Calculated properties

| Crystal | Case | Functional | Remark | Result |
|---|---|---|---|---|
| loss of the CH₃N(CH₂)CH₂CH₂N(CH₃)CH₃ ligand from Ni(CH₃N(CH₂)CH₂CH₂N(CH₃)CH₃)* to give Ni* + CH₃N(CH₂)CH₂CH₂N(CH₃)CH₃* on the Al termination of Ni₂Al₃(101̄1) | - | rev-vdW-DF2 | this method puts whole depositions too far uphill | reaction energy with each species adsorbed separately 0.00 eV |
| decomposition step of surface-bound cyclic C(CF₃)CHC(CF₃)OSiHO to cyclic C(CF₃)CHC(CF₃)OSiO plus adsorbed H on Cu(111) | - | r2SCAN+rVV10//rev-vdW-DF2 | not checked against measurements | reaction energy with each species adsorbed separately 0.33 eV |
| elementary reaction Al(CH₃)₃Cl(ads) + ZrCl₃(ads) → Al(CH₃)₂Cl(ads) + Zr(CH₃)Cl₃(ads) on the Al-terminated (110) surface of ZrAl₃ (D0_23) | - | rev-vdW-DF2 | this method puts whole depositions too far uphill | reaction energy with each species adsorbed separately -1.18 eV |
| elementary step CH₃CH₂OH* ⟶ CH₃CH₂O* + H* on a Ru(0001) surface precovered with hexafluoroacetylacetonate at 1.3 nm⁻² | 1.59 nm² cell, hfac: hexafluoroacetylacetonate | r2SCAN+rVV10//rev-vdW-DF2 | not checked against measurements | reaction energy with each species adsorbed separately -0.51 eV |
| InGaZnO₄ (amorphous) | reaction In-O + HCl → In-Cl + H-O of one molecule with one In-O bond, lowest found in a search over such bonds | PBE0-D3(BJ) on r2SCAN+rVV10 geometries | the same calculation in r2SCAN+rVV10 missed its lab check on reaction energies; a learned potential made the glass; the search is unsure in glasses with a metal; includes a lasting rearrangement of the glass | reaction energy ΔE referenced to the isolated molecule and the bare glass, negative if favorable -0.67 eV |
| amorphous SiO₂ with 4.1 OH groups per square nanometer | reaction O-H* + O-Co(iPr-amd)* → (O)2Co* + HiPr-amd (later ligand exchange; following O-H* + Co(iPr-amd)2 → O-Co(iPr-amd)* + HiPr-amd; the grafted Co is bonded to one O of the surface; iPr-amd = N,N'-diisopropylacetamidinato), 1.45 nm² cell | RPBE//r2SCAN+rVV10 | not checked against measurements; its electronic state is in doubt; one patch of a glass that a learned potential made; the initial surface has a lower form; the reference surface isn't in its lowest form | best-site reaction energy, products separated -0.69 eV |
| the reaction Co(Me-amd)2* → Co(CH3NC(CH3)NCH2)(Me-amd)* + H* on Co/Si-terminated CoSi2(110) | Me-amd: N,N'-dimethylacetamidinate | r2SCAN+rVV10//rev-vdW-DF2 | this method puts whole depositions too far uphill; may be bound too weakly, as this method favours another spin | reaction energy with each species adsorbed separately -0.44 eV |
| α-Al₂O₃(0001) (hydroxylated, 15.3 μ-OH nm⁻²) | etch step *Al + *OH + HF(g) + H2O(g) → *Al-F + H2O(g) + H2O(g) (HF turning OH into H2O, with H2O as the proton's relay), 1.37 nm² cell | HSE06-D3(BJ)//r2SCAN+rVV10 | not checked against measurements; a surface atom is also pulled from its site | energy of the separated products relative to the separated reactants 1.96 eV; ΔE from separated reactants to adsorbed products, prior to desorption 0.11 eV |
| reaction Si2H6* + F* → SiH3SiH2* + HF* on Ru/Si-terminated CsCl-type RuSi(110) precovered with 12.3 F per nm² | 0.97 nm² cell | optB88-vdW//rev-vdW-DF2 | not checked against measurements; the surface itself rearranges; the layer rearranges into a lower form than its reference; an adsorbed state may be short-lived; it may split as it lands; a pose with a barely broken bond is lower; an adsorbate has partly split; the layer has a lower arrangement that the search missed; may include a further rebuilding of the surface | reaction energy with each species adsorbed separately 0.53 eV |
| the reaction Al(dmap)(CH3)* → Al(dmap)* + CH3* on Al/Cu-terminated η2-CuAl(001) (axes b < c < a) | dmap: 1-dimethylamino-2-propoxide | RPBE//rev-vdW-DF2 | this method puts whole depositions too far uphill | reaction energy with each species adsorbed separately -0.14 eV |
| surface reaction Al(N(CH₃)₂)(C5H5)* → Al(N(CH₃)₂)* + C5H5* on RuAl(110) (Al/Ru termination) | - | optB88-vdW//rev-vdW-DF2 | this method puts whole depositions too far uphill; an adsorbate's ring lies on the surface, and has nearly left its metal | reaction energy with each species adsorbed separately -0.08 eV |
| Si₂N₂O (amorphous) | reaction Si-O + CH3OH → Si-OCH3 + H-O of one molecule with one Si-O bond, at one 1.64 Å bond picked as typical, with the attacked Si bonded to 1 O and 3 N, and the leaving O to 2 Si at an angle of 114° to the bond | r2SCAN+rVV10 | this method missed its lab check on reaction energies; a learned potential made the glass; other bonds change too; the attacked bond doesn't fully break | reaction energy ΔE referenced to the isolated molecule and the bare glass, negative if favorable 2.55 eV |
| splitting of adsorbed SiCl₂ into adsorbed SiCl and one chlorine adatom on Si-terminated Mo₃Si(110) with silicon predeposited at an areal density of 14.8 atoms/nm² | 1.35 nm² cell | optB88-vdW//rev-vdW-DF2 | not checked against measurements; an adsorbed state may be short-lived; the surface itself rearranges; the layer rearranges into a higher form than its reference, and a lower one may exist; the layer has a lower arrangement that the search missed | reaction energy with each species adsorbed separately -0.20 eV |
| reaction Ti(N(CH3)2)(NH3)(Cp)* → Ti(N(CH3)2)(Cp)* + NH3* on N/Ti-terminated TiN(100) | - | rev-vdW-DF2 | this method puts whole depositions too far uphill | reaction energy with each species adsorbed separately -0.41 eV |
| the reaction CoCp2* + H* → Co(Cp)* + CpH* on Co(0001) | - | RPBE//rev-vdW-DF2 | this method puts whole depositions too far uphill | reaction energy with each species adsorbed separately -0.23 eV |
| breakup of surface-bound SiICH₃ into surface-bound SiCH₃ and I fragments on (021)-oriented, Si-terminated C49 TiSi₂ (crystal axes chosen so that a < c < b) | - | r2SCAN+rVV10//rev-vdW-DF2 | not checked against measurements | reaction energy with each species adsorbed separately -0.83 eV |
| formation of cyclo[CH₂CH₂CH₂CH₂CH₂CH]* and H* from cyclo[CH₂CH₂CH₂CH₂CH₂CH₂]* on the Ti₅Si₃(0001) facet with Si/Ti termination | - | r2SCAN+rVV10//rev-vdW-DF2 | not checked against measurements; run without spin, with rev-vdW-DF2's change with spin added; the program warned about an electronic state | reaction energy with each species adsorbed separately -1.91 eV |
| CHCHCHCHC* dissociation into CHCHCHC* + CH* on the silicon-terminated (210) surface of HfSi (b < c < a setting) | - | r2SCAN+rVV10//rev-vdW-DF2 | not checked against measurements | reaction energy with each species adsorbed separately 0.07 eV |
| LaAlO₃ (amorphous) | reaction Al-O + H2O → Al-OH + H-O of one molecule with one Al-O bond, at one 1.75 Å bond picked as typical, with the attacked Al bonded to 4 O, and the leaving O to 2 Al and 2 La at angles of 85°, 121° and 126° to the bond | rev-vdW-DF2 on r2SCAN+rVV10 geometries | the same calculation in r2SCAN+rVV10 missed its lab check on reaction energies; a learned potential made the glass; other bonds change too; the search is unsure in glasses with a metal | reaction energy ΔE referenced to the isolated molecule and the bare glass, negative if favorable 0.21 eV |
| the reaction CH3C(C)(O)O* → CH3C(O)O* + C* on Ir(100) | - | r2SCAN+rVV10//rev-vdW-DF2 | not checked against measurements | reaction energy with each species adsorbed separately -1.58 eV |
| anatase TiO₂(001) without adsorbates | etch step F2(g) → F (on 1 O and 2 Ti) + F (on 1 Ti), with the surface's Ti-O parted (F2 breaking its F-F bond), 1.28 nm² cell | HSE06-D3(BJ)//r2SCAN+rVV10 | not checked against measurements; the surface is metastable, as it has a lower form | E(product) − E(separated reactants) -3.47 eV |
| formation of SiHCl₂* and Cl* from SiHCl₃* on the Ni/Si-terminated NiSi(111) slab with PF₃ preadsorbed at a surface density of 2.6 nm⁻² | 1.16 nm² cell | rev-vdW-DF2 | not checked against measurements | reaction energy with each species adsorbed separately -1.36 eV |
| Si(100)-(2×1), with one F on each dimer atom | etch step (*Si)2(*SiF)SiF → the surface without it + SiF2(g) (SiF2 leaving, with its neighbour's F; biaxially strained by -2%), 1.14 nm² cell | RPBE//r2SCAN+rVV10 | r2SCAN+rVV10 missed its lab check on desorption; for the first to leave a perfect terrace | reaction energy to separated products 3.27 eV |
| the reaction Si2H6* → 2 SiH3* on Co/Si-terminated CoSi(100) precovered with 3.2 Me-amd per nm² | 1.56 nm² cell, Me-amd: N,N'-dimethylacetamidinate | r2SCAN+rVV10//rev-vdW-DF2 | not checked against measurements; it may split as it lands; the layer has a lower arrangement that the search missed; the slab's lower magnetic state isn't used | reaction energy with each species adsorbed separately -0.64 eV |
| Pt(111) clean surface | reaction ZnEt2 → ZnEt* + Et* (dissociative adsorption), 1.07 nm² cell | RPBE//r2SCAN+rVV10 | not checked against measurements; its electronic state is in doubt | energy of the product relative to the separated reactants -1.47 eV; E(product, best site found) − E(separated reactants) -1.56 eV |
| bare IrO2(110) | etch step *OH + *OH → *O + H2O(g) (H2O forming from OH and a neighbouring OH; once the site has reacted with 2 HF), 1.20 nm² cell | rev-vdW-DF2//r2SCAN+rVV10 | not checked against measurements; its electronic state is in doubt; other bonds change too; the initial surface may have a lower form | energy change of the surface reaction up to the adsorbed products, without desorption 1.13 eV |
| the reaction Hf(CH3)(NH3)Cp2* → Hf(CH3)(NH2)Cp2* + H* on Hf/N-terminated HfN(100) | - | optB88-vdW//rev-vdW-DF2 | this method puts whole depositions too far uphill | reaction energy with each species adsorbed separately -2.30 eV |
| Ga₂O₃ (amorphous) | reaction Ga-O + HBr → Ga-Br + H-O of one molecule with one Ga-O bond, at one 1.79 Å bond picked for a low transition state and for a low product, with the attacked Ga bonded to 4 O, and the leaving O to 2 Ga at an angle of 103° to the bond | PBE0-D3(BJ) on r2SCAN+rVV10 geometries | the same calculation in r2SCAN+rVV10 missed its lab check on reaction energies; a learned potential made the glass; other bonds change too; the search is unsure in glasses with a metal; the molecule falls apart with no barrier; the attacked bond doesn't fully break | reaction energy ΔE referenced to the isolated molecule and the bare glass, negative if favorable -1.72 eV |
| hydrogenated amorphous silicon carbonitride (a-SiCN:H, 21 at.% H, Si₄₆N₃₂C₂₆H₂₈ cell) | reaction Si-N + H2 → Si-H + H-N of one molecule with one Si-N bond, at one 1.87 Å bond picked for a low transition state, with the attacked Si bonded to 3 N and 1 C, and the leaving N to 3 Si at angles of 108° and 133° to the bond | PBE0-D3(BJ) on r2SCAN+rVV10 geometries | the same calculation in r2SCAN+rVV10 missed its lab check on reaction energies; the glass is a bond-switching model; this glass's gap and easiest reactions may be those of defects | reaction energy ΔE referenced to the isolated molecule and the bare glass, negative if favorable -1.12 eV |
| La₂O₃ (amorphous) | reaction La-O + H2O → La-OH + H-O of one molecule with one La-O bond, at one 2.39 Å bond picked for a low product, with the attacked La bonded to 6 O, and the leaving O to 3 La at angles of 105° and 106° to the bond | r2SCAN on r2SCAN+rVV10 geometries | the same calculation in r2SCAN+rVV10 missed its lab check on reaction energies; a learned potential made the glass; other bonds change too; the search is unsure in glasses with a metal; the molecule falls apart with no barrier; the attacked bond doesn't fully break | reaction energy ΔE referenced to the isolated molecule and the bare glass, negative if favorable -1.90 eV |
| Si(110) slab with the remaining surface sites capped by H atoms | reaction AsH2* + H* → AsH* + H2(g) (elimination from an adsorbed fragment; the group's H leaves with the other site's H) at two bonded surface atoms (Ge-AsH2 and Ge-H), 1.25 nm² cell | r2SCAN+rVV10 | not checked against measurements; the path's product lies well above the lowest | reaction energy to the separated products 1.75 eV; energy of reaction to the adsorbed products, without desorption 1.70 eV; E_des of the gas-phase product 0.04 eV |
| amorphous As2Se3 | reaction As-Se + H2 → As-H + H-Se of one molecule with one As-Se bond, at one 2.42 Å bond picked as typical, with the attacked As bonded to 3 Se, and the leaving Se to 2 As at an angle of 91° to the bond | PBE0-D3(BJ) on r2SCAN+rVV10 geometries | the same calculation in r2SCAN+rVV10 missed its lab check on reaction energies; a learned potential made the glass; the attacked bond doesn't fully break | reaction energy ΔE referenced to the isolated molecule and the bare glass, negative if favorable 1.03 eV |